| Compound | Space group | System | Theory | Remark | Result | measured |
|---|---|---|---|---|---|---|
| Ba$_2$SeH$_2$ | #164 | neutral point defect H$_{i}$, 30-atom cell | r2SCAN meta-GGA | - | largest shift of a host atom 0.140 Å | - |
| Lu6PS4 | Cmcm | - | r2SCAN+rVV10 | - | formation energy -1.90 eV per atom | - |
| Pd$_2$AgSn | #225 | (110) facet, 6.8 Å film | rev-vdW-DF2 | - | density of states within about 0.2 eV of the Fermi level 0.487 states/eV per atom | - |
| Ti$_3$Mn$_8$Ga | #156 | - | HSE06 hybrid DFT | doubtful: the cell's symmetry or starting geometry may have kept it from a lower structure | density of states within about 0.4 eV of the Fermi level 0.670 states/eV per atom | - |
| LaAu$_2$ZnAl | - | (100)-oriented film, about 8 Å thick, with Si for the outermost Al | GGA-PBEsol | - | density of states within about 0.2 eV of the Fermi level 0.561 states/eV per atom | - |
| CoSn$_4$ | #68 | - | r2SCAN meta-GGA | - | density of states within about 0.2 eV of the Fermi level 0.404 states/eV per atom | - |
| CuAu-ordered CuInS2 | P-4m2 | Te substituting for In, 1 in 8 | DFT-LDA | - | net spin moment of the cell 0.988 μB; largest spin moment on one atom 0.351 μB | - |
| scheelite-type CaMoO$_4$ | #88 | point defect Ta$_{Mo}$, 1 in 8 | GGA-PBEsol | - | substitution energy 0.00 eV | - |
| TaW$_3$N$_4$ | #187 | (11$\bar{2}$0) facet, 5.7 Å film | r2SCAN+SOC | - | work function 4.64 eV | - |
| GaAl$_5$As$_5$Sb | #6 | neutral point defect V$_{As}$ (site 4 of 5), 48-atom cell | r2SCAN meta-GGA | - | mean outward shift of the defect site's first shell of neighbours -0.172 Å; largest shift of a host atom 0.468 Å | - |
| BaAu$_5$ | #191 | (10$\bar{1}$0) facet, 4.0 Å film | HSE06 hybrid DFT | doubtful: it includes the strain energy of another functional's geometry | surface energy 0.89 J/m² | - |
| zinc-blende ZnS | #216 | point defect Rh$_{Zn}$, 12.5% Rh | HSE06 hybrid DFT | - | calculated widest gap near the Fermi level 1.425 eV; calculated gap between filled and empty levels 1.425 eV; net spin moment of the cell 3 μB; largest spin moment on one atom 1.875 μB | undoped ZnS (zincblende, F-43m): band gap = 3.68 eV (300 K) |
| SrMgHfPt$_2$ | #119 | (100) facet, 4.3 Å film | HISS+SOC | - | calculated band gap 0.00 eV | - |
| MoSi2 | Pnma | (001) surface, 8.4 Å film | GGA-PBEsol | - | work function 3.85 eV | MoSi2 (I4/mmm): work function = 4.73 eV |
| NpSeO5 | P21/m | - | HSE06+D3(BJ) | doubtful: the result may owe much to the strain of another method's geometry | calculated band gap 3.22 eV | - |
| Ca$_2$MgPd$_2$ | #71 | (100) facet, 8.6 Å film | r2SCAN meta-GGA | - | surface energy 0.94 J/m² | - |
| Ni$_6$Ga$_2$N | #225 | - | HSE06 hybrid DFT | - | density of states within about 0.4 eV of the Fermi level 0.338 states/eV per atom | - |
| CaCO$_3$-IIIb | #2 | neutral point defect V$_{Ca}$ (8-fold site), 40-atom cell | r2SCAN+D3(BJ)-ATM | - | net spin moment of the cell 2 μB; largest spin moment on one atom 0.198 μB | - |
| ZrIrP | #157 | point defect Ru$_{Ir}$, 1 in 9 | r2SCAN meta-GGA | - | substitution energy -0.19 eV | - |
| YAgTeS | Cmm2 | - | DFT-LDA | - | hole mass (harmonic mean over directions) 0.429 m_e | - |
| CoCl$_3$ | #12 | point defect Ir$_{Co}$, 1 in 8 | r2SCAN+rVV10 | - | lattice constant a 5.759 Å; lattice constant b 9.975 Å; lattice constant c 5.930 Å; mean distance from the doped site to its 6 nearest neighbours 2.334 Å; change in volume per atom 1.356 % | - |
| Sr$_2$ZnPAs | #36 | (100) facet, 6.3 Å film | GAM | - | electron affinity 3.33 eV | - |
| LaBrI$_2$ | #11 | (001) facet, 22.5 Å film | SOGGA | - | electron affinity 3.90 eV | - |
| B1 ScAs | - | (001) facet, 10.8 Å film | r2SCAN+SOC | - | density of states within about 0.2 eV of the Fermi level 0.083 states/eV per atom | - |